Cu3Au-type Au$_3$Pd; PET-OMat-S (machine-learned potential) (remark: without LO-TO splitting); highest zone-center phonon frequency: 157 cm⁻¹
ZrP [Fm$\bar{3}$m, no. 225], under an applied pressure of 2.5 GPa; r2SCAN meta-GGA; density of states within about 0.2 eV of the Fermi level: 0.441 states/eV per atom; mean Fermi velocity: 8.274 10⁵ m/s
CuAu-I-type PtMn; PET-OMat-S (machine-learned potential) (remark: not the ground state); elastic constant C44: 88.84 GPa; Poisson's ratio (Hill average): 0.294; longitudinal speed of sound in a polycrystal: 4.093 km/s; transverse speed of sound in a polycrystal: 2.212 km/s; elastic Debye temperature: 298.1 K
WNbSi$_4$ [C2/m, no. 12], under biaxial strain of +2.25% in the (100) plane; DFT (PBE); lattice constant a: 8.631 Å; lattice constant b: 3.330 Å; lattice constant c: 6.663 Å; density: 7.308 g/cm³; mean distance to the nearest neighbour: 2.645 Å; shortest distance from Si to its first shell of neighbours: 2.633 Å
Ga$_5$InP$_6$ [Cm, no. 8]; GFN1-xTB (tight binding); elastic Debye temperature: 359.3 K
MoTaS$_4$ [C2/m, no. 12], uniaxial strain ε = +3% along [010]; PBE+D3(BJ); volume: 18 Å³ per atom
KHgAs [P63mc]; AM05; formation energy: -0.4 eV per atom
GaInSc$_2$O$_6$ [P$\bar{3}$m1, no. 164], uniaxial strain ε = -1.5% along [11$\bar{2}$0]; PET-MAD-S 1.6 (machine-learned potential); energy relative to the unstrained cell: 0.507 meV/atom; uniaxial stress, positive in tension: -0.973 GPa
ordered Si$_{0.5}$Ge$_{0.5}$ [P6$_3$mc, no. 186], under biaxial strain of -1.5% in the (11$\bar{2}$0) plane; GFN1-xTB (tight binding); energy relative to the unstrained cell: 4.841 meV/atom; mean in-plane stress, positive in tension: -2.205 GPa
Zn$_3$SeTe$_2$ [Imm2, no. 44]; Stillinger-Weber (force field); shear modulus (Hill average): 28.24 GPa; Young's modulus (Hill average): 74.55 GPa; Poisson's ratio (Hill average): 0.320; longitudinal speed of sound in a polycrystal: 4.385 km/s; transverse speed of sound in a polycrystal: 2.256 km/s; elastic Debye temperature: 252.4 K
PtMo [P$\bar{6}$m2, no. 187], under biaxial strain of -2% in the (0001) plane; PET-OMat-S (machine-learned potential); energy relative to the unstrained cell: 15.30 meV/atom; mean in-plane stress, positive in tension: -8.150 GPa
TiTa$_2$HfSi$_4$ [Pmmm, no. 47], under an applied pressure of 20 GPa; DFT (PBEsol); longest distance from Ta to its first shell of neighbours: 2.897 Å; change in volume: -9.703 %
AlGaInN$_3$ [Cm, no. 8]; r2SCAN meta-GGA; volume: 12 Å³ per atom
MgZnO2 [Ima2], +2.25% uniaxial strain along [010]; mBJ; mean electron effective mass: 0.40 electron masses
TaMoSe4 [P-6m2]; r2SCAN+D3(BJ); formation energy: -0.8 eV per atom
LiScS2 [P3m1], on the lattice of LiAlS2; MACE-MPA-0 (machine-learned potential); lowest optical phonon at the zone centre (negative if imaginary): -52.51 cm⁻¹